formula, symmetry, system, theory, remark, result, measured
GaAl5P6, P31m, "biaxial ε∥ = +1.6%, (0001) plane", PBE, -, lattice strain perpendicular to the (0001) planes -0.717 %, -
VTaO5, Pmc2_1, -, PBE, doubtful: it includes the strain energy of another functional's geometry, enthalpy of formation -2.45 eV per atom, -
VFe2Al, Fm-3m, -4.5% uniaxial strain along [001], r²SCAN, -, lowest optical-branch frequency at the BZ center (negative for an imaginary mode) 252.8 1/cm, -
CdPbSe2, P3m1, -, rev-vdW-DF2, -, "calculated direct gap Eg,dir 1.067 eV", -
Zn3V, Pm-3m, -, PBE, -, incompressibility 124 GPa, -
TaRuIrCo, Pmmm, -0.8% uniaxial strain along [100], r²SCAN, -, V/N 13.8 A^3/atom, -
SnAl, P-6m2, uniaxially strained by -4.5% along [0001], LDA, -, V/N 23.3 A^3/atom, -
AlTiLu2O6, I4/m, -, MACE-MPA-0 (machine-learned potential), -, enthalpy of formation -3.32 eV per atom, -
WNbS2Se2, P3m1, -, PBE+D3(BJ), -, ab-plane ρ × λ 20.56 10⁻¹⁶ Ω m²; ρλ figure of merit for c-axis transport 175.2 10⁻¹⁶ Ω m²; ν (Hill average) 0.238, -
silicon(IV) oxide (SiO2), Pna2_1, -, WC, -, Debye temperature from elastic wave velocities 488.5 K, "SiO2 (quartz, P3121): Debye temperature = 586 K (single crystal)"
SnHfZn4O8, P2/m, -, PBE, -, enthalpy of formation -1.87 eV per atom, -
ordered Na0.5Li0.5CuSe, Immm, "biaxial ε∥ = +2%, (001) plane", PET-OMat-S+D3(BJ) (machine-learned potential), -, strain energy per atom 1.938 meV/atom; half-trace of the in-plane stress tensor (compression negative) 0.644 GPa, -